First-principles data

| crystal | space group | case | theory | remark | result |
|---|---|---|---|---|---|
| SiO2 on Si(001) (model 3) | - | regular Si-Si bond with added NH (charge 0; 1.2 Å into the Si from the interface; nearest its centre are N at 0.2 Å, H at 1.1 Å and Si at 1.6 Å) in a stack | PBEsol on HSE06 geometries | atoms' shifts narrowly missed their lab check; one small model of the interface | initial-state contribution to the defect-induced Si 2p binding-energy shift of an atom 3.8 Å from the defect's center 0.01 eV; initial-state contribution to the defect-induced Si 2p binding-energy shift of an atom 3.9 Å from the defect's center 0.02 eV; mean initial-state Si 2p core-level shift (CLS) in binding energy due to the defect for 2 atoms at 4.0 Å from its centre 0.13 eV; initial-state contribution to the defect-induced O 1s binding-energy shift of an atom 4.2 Å from the defect's center 0.11 eV; initial-state contribution to the defect-induced Si 2p binding-energy shift of an atom 4.3 Å from the defect's center 0.06 eV; initial-state contribution to the defect-induced Si 2p binding-energy shift of an atom 4.8 Å from the defect's center -0.03 eV |
| adsorbate-free Cu(111) | - | gain peak (mostly the C-O stretch of CO bonded to Mo; the 3rd highest in wavenumber of 3 such) in the infrared difference spectrum (after less before, reacting groups only, field normal to the surface, 20 cm-1 line width) of the step Mo(CO)6 → Mo(CO)5* + CO*, 0.9 nm² cell | r2SCAN+rVV10 | such values missed their lab check in r2SCAN+rVV10; the product may have lower forms | harmonic frequency 1998 cm^-1 |
| cleavage of the scandium-nitrogen (Sc-N) bond of the ScN model cluster ScCl2(H2O)-NHSc(OH)2(H2O) by H2O2 in water, the O-O bond of H2O2 remaining whole | - | 3 further explicit waters, etchant at 1 mol/L, a path on which the metal first binds the new group | PBE0-D3(BJ)/SMD//B3LYP-D4 | this method missed its lab check; no saddle was found, so a constrained structure stands in for it; includes the metal's uptake of water; the metal may hold too few waters; forms with a further bridge, which can be much lower, were left out | ΔG‡ for Sc-N bond cleavage via TS3 measured from the separated reactants at 25 °C -37.2 kJ/mol |
| Ti3AlC(001)/monoclinic HfO2(001)/Ti3AlC(001) | - | Al atom (bonded to 1 O at 1.92 Å, 1 C at 2.05 Å and 4 Ti at 2.76 to 3.00 Å; bonded to the added C; in the electrode's outer plane) at interstitial C (0.5 Å outside the electrode's outer plane) in a stack | LAK ΔSCF on r2SCAN geometries | atoms' shifts narrowly missed their lab check; one small model of the interface; the stack's own moments are left out; the frozen core made Al's shifts 12% off in test molecules | Al 2p XPS chemical shift from the mean line of the electrode interior in the defect-free stack 0.98 eV |
| gas-phase protolysis Pt(acac)2 + CH3CH(CH3)OH → Pt(CH3CH(CH3)O)(acac) + Hacac | - | Hacac: acetylacetone (enol), acac: acetylacetonate | PBE0-D3(BJ)//ωB97X-D3(BJ) | the same calculation in ωB97M-V missed its lab check on transition metals' reaction enthalpies; a species has a lower, rearranged form | molar reaction enthalpy Δ_rH at T = 298 K 150.6 kJ/mol |
| carbon | Fd-3m, No. 227 | S–S defect pair (SC–SC), charge +1, spin 1/2, about C2h symmetry, nucleus: C with 3 C at 1.51 to 1.55 Å and 1 S at 1.73 Å, 1.73 Å from the atom with the most spin, mean of 4 alike | r2SCAN on HSE06 geometries | in a test radical the isotropic part was over 25% off the all-electron value | ¹³C Fermi contact term a 111 MHz; dipolar ¹³C hyperfine coupling constant T (A∥ = a_iso + 2T) 9.88 MHz |
| amorphous mixed oxide of indium, gallium and zinc in the atomic proportions 10:1:1 | - | O atom (bonded to 2 In and 1 Ga; 2.99 Å from the defect) at an O vacancy holding one H (charge +1; as H on metal; the missing O was bonded to 2 Ga and 1 Zn; nearest metals Ga at 1.8 Å, Zn at 1.9 Å, Ga at 2.8 Å, Ga at 3.2 Å and In at 3.5 Å) | DFT-r2SCAN | not checked against measurements; a learned potential made the glass; without the cell's charged background, about 0.2 eV higher per unit of positive charge; with the core hole its sign may differ | ΔE_B(O 1s, initial state) with respect to the pristine-film O average 0.06 eV; O 1s binding energy shift without final-state effects, relative to the same atom in the absence of the defect 0.08 eV |
| amorphous Ga-Zn oxide (Ga:Zn = 1:2) | - | O atom (of a hydroxyl; neighbours Ga at 1.90 Å (which has 4 O), Ga at 2.24 Å (5 O), Zn at 2.28 Å (4 O); H at 0.979 Å; 0.98 Å from the defect) at interstitial H (charge +1; as a hydroxyl; nearest metals Ga at 2.4 Å, Zn at 2.5 Å, Zn at 2.5 Å, Zn at 2.7 Å and Zn at 2.7 Å) | DFT-r2SCAN | such values missed their lab check; a learned potential made the glass; includes a lasting rearrangement of the glass; the sign means little, as η is near 1 | ¹⁷O QCC (C_Q) -5.67 MHz; electric field gradient asymmetry parameter 0.93 |